Calculated properties

1. tetragonal Ta$_{2}$B(001)/cubic CrN(100) Schottky contact: r2SCAN+rVV10 with HSE06 band edges (remark: this method failed a lab check: a barrier's change between two metals on one substrate) n-type barrier height 0.38 eV, p-type barrier height 1.24 eV
2. rock-salt NdS(100)/rhombohedral MoS$_{2}$(0001) Schottky contact: r2SCAN+rVV10 with HSE06 band edges (remark: this method failed a lab check: a barrier's change between two metals on one substrate; 4f levels left out) n-type barrier height 0.40 eV, p-type barrier height 1.01 eV
3. β′-TaRu(101)/orthorhombic K$_{2}$PtS$_{2}$(011) Schottky contact: r2SCAN+rVV10 with HSE06 band edges (remark: this method failed a lab check: a barrier's change between two metals on one substrate) n-type barrier height 0.47 eV, p-type barrier height 1.93 eV
4. ErH2 contact on CdZnTe2(110): r2SCAN with HSE06 band edges (remark: this method failed its lab check; 4f levels left out) n-type barrier height 0.25 eV, p-type barrier height 1.23 eV
5. hexagonal Ti$_{2}$InN(0001)/hexagonal MoTe$_{2}$(0001) Schottky contact: r2SCAN+rVV10 with HSE06 band edges (remark: this method failed a lab check: a barrier's change between two metals on one substrate) n-type barrier height 0.42 eV, p-type barrier height 0.78 eV
6. orthorhombic Zr$_{3}$AlN(010)/thortveitite-type In$_{2}$Si$_{2}$O$_{7}$(010) Schottky contact: r2SCAN+rVV10 with HSE06 band edges (remark: this method failed a lab check: a barrier's change between two metals on one substrate) n-type barrier height 0.30 eV, p-type barrier height 4.48 eV
7. C15 ZrW$_{2}$(110)/pyrochlore Ca$_{2}$Ta$_{2}$O$_{7}$(110) Schottky contact: r2SCAN+rVV10 with HSE06 band edges (remark: this method failed a lab check: a barrier's change between two metals on one substrate) n-type barrier height 1.43 eV, p-type barrier height 2.28 eV
8. a-Hf$_{0.5}$Si$_{0.5}$O$_{1.45}$N$_{0.36}$/4H-SiC: r2SCAN with hybrid band edges (remark: a learned potential made the glass; this method failed a lab check: barrier for electrons) E$_{c}$(Hf$_{0.5}$Si$_{0.5}$O$_{1.45}$N$_{0.36}$) - E$_{c}$(4H-SiC) 1.356 eV
9. a-Al$_{0.6}$Nb$_{0.4}$O$_{1.9}$/4H-SiC: r2SCAN with hybrid band edges (remark: a learned potential made the glass; this method failed a lab check: barrier for electrons) E$_{c}$(Al$_{0.6}$Nb$_{0.4}$O$_{1.9}$) - E$_{c}$(4H-SiC) 0.015 eV
10. Ca on ZnO(0001): r2SCAN with HSE06 band edges (remark: this method failed its lab check) n-type barrier height 0.13 eV, p-type barrier height 2.37 eV
11. cubic V$_{3}$Si(100)/tetragonal BaS$_{3}$(001) Schottky contact: r2SCAN+rVV10 with HSE06 band edges (remark: this method failed a lab check: a barrier's change between two metals on one substrate) n-type barrier height 0.46 eV, p-type barrier height 1.99 eV
12. Y2Au on InGaAs2(001): r2SCAN with HSE06 band edges (remark: this method failed its lab check) n-type barrier height -0.34 eV, p-type barrier height 0.86 eV
13. hexagonal SrAg$_{5}$(0001)/stannite Ag$_{2}$ZnSnS$_{4}$(103) Schottky contact: r2SCAN+rVV10 with HSE06 band edges (remark: this method failed a lab check: a barrier's change between two metals on one substrate) n-type barrier height 0.24 eV, p-type barrier height 1.09 eV
14. Pt/GaN junction, Pt(001) on GaN(0001), with Se_N at the interface, sheet concentration of 1.42×10¹⁴ atoms/cm²: r²SCAN (remark: the cell has a built-in field; a lone dopant may differ; an idealized interface; this method failed its lab check on Si and Ge) electron Schottky barrier height 1.36 eV, barrier height for hole injection from the contact 0.99 eV
15. amorphous Y2O3 on GaAs: r2SCAN with hybrid band edges, after melting in r2SCAN (remark: this method failed its lab check) E$_{c}$(Y$_{2}$O$_{3}$) - E$_{c}$(GaAs) 1.444 eV, E$_{v}$(GaAs) - E$_{v}$(Y$_{2}$O$_{3}$) 2.788 eV
16. Si(110)/PdSi interface, with segregated Zn: r2SCAN with HSE06 band edges (remark: this method failed its lab check) n-type barrier height 0.60 eV, p-type barrier height 0.52 eV
17. Si(001)/Rh$_{2}$Si interface, with segregated C: r2SCAN with HSE06 band edges (remark: this method failed its lab check) n-type barrier height 0.67 eV, p-type barrier height 0.44 eV
18. monolayer WSi$_{2}$N$_{4}$ contacted by ZrC(100): r2SCAN+rVV10 with HSE06 band edges (remark: this method failed a lab check: a barrier's change between two contacts, against spectra) n-type barrier height 0.733 eV, p-type barrier height 1.961 eV
19. film of Ca(001) on MgO(001): r2SCAN+rVV10 with HSE06 band edges n-type barrier height 2.17 eV
20. P63/mmc VP(10-10) on P63/mmc Zr2N2S(0001): r2SCAN+rVV10 with HSE06 band edges (remark: this method failed a lab check: a barrier's change between two metals on one substrate) n-type barrier height 0.07 eV, p-type barrier height 1.36 eV
21. marcasite-type CuSe$_{2}$(010)/rhombohedral CaGa$_{2}$As$_{2}$(10-14) Schottky contact: r2SCAN+rVV10 with HSE06 band edges (remark: this method failed a lab check: a barrier's change between two metals on one substrate) n-type barrier height 1.15 eV, p-type barrier height -0.74 eV
22. CrB-type NiB(010)/monoclinic As$_{2}$S$_{3}$(010) Schottky contact: r2SCAN+rVV10 with HSE06 band edges (remark: this method failed a lab check: a barrier's change between two metals on one substrate) n-type barrier height 1.46 eV, p-type barrier height 1.24 eV
23. a-MgO/InP: r2SCAN with hybrid band edges (remark: a learned potential made the glass; this method failed its lab check) E$_{c}$(MgO) - E$_{c}$(InP) 2.18 eV, E$_{v}$(InP) - E$_{v}$(MgO) 2.151 eV
24. Si(001)/ErAs interface: r2SCAN with HSE06 band edges (remark: this method failed its lab check; 4f levels left out) n-type barrier height 0.24 eV, p-type barrier height 0.88 eV